Computed values

r2SCANh predicts that Hg4TeS3 (Pmn21) has a calculated bandgap of 0.22 eV.

r2SCAN gives Ag6Au3Cd2 (P-1) a net magnetic moment μ of 0.00 μB per atom.

r2SCAN+rVV10 gives CaSc4O6 (Cmcm) a theoretical density of 4.15 g/cm³, an energy above the lowest-energy combination of other phases of 44 meV per atom, a cohesive energy of 6.82 eV/atom and a total DOS at the Fermi energy of 0.31 per eV per atom.

optB86b-vdW gives Pt17SiO36 (P-3m1) a mean atomic volume of 11.7 A^3/atom.

HSE06 predicts that tetragonal thallium indium ditelluride has a p-type Fermi surface complexity factor calculated with the HSE06 hybrid functional of 1.4, a hole mass m_h along the lowest-mass direction with the HSE06 hybrid functional of 0.29 m_0, a HSE06 hole effective mass along the heaviest direction of 1.51 m_0, a minimum vertical separation between the two highest valence bands near the VBM (HSE06) of 0.62 eV, an assured valence-band Fermi surface complexity factor N_v*K* from HSE06 of 1.4 and an assured hole density-of-states effective mass (HSE06) of 0.50 m_0.

DD-r2SCANH with spin-orbit coupling predicts that Ba4Nb2O9 (P63/m) has a difference between the lowest direct and fundamental band gaps (E_dir − E_g) in DD-r2SCANH of 0.00 eV.

RPBE predicts that a (0001)-oriented Mg6Sn2Ge surface (P-3m1) has a RPBE adsorption energy of H of 0.73 eV.

RPBE gives a (131)-oriented YNiSi2 surface (Cmcm) a RPBE adsorption energy of H of -0.14 eV.

r2SCAN+U ΔSCF, scaled to measurement gives Ca2P2S6 (P21/c) an estimated lowest 4f→5d absorption energy of Ce³⁺ of 3.09 eV.

r2SCAN gives Fe3Pt4Cu (P4/mmm) a G of 86 GPa and a Young's modulus of 229 GPa.

r2SCAN+rVV10 predicts that a (110)-oriented Nd5AgSe8 surface (I-4) (alternate slab termination) has a γ_surf of 0.72 J/m2.

r2SCAN+U predicts that Na2BaMnV2O8 (P-3) has a G of 32 GPa and a Young's modulus of 84 GPa.